Li3As (lithium arsenide) in Fm-3m, (110) face, 15.2 Å film by PBE => surface energy 0.65 J/m²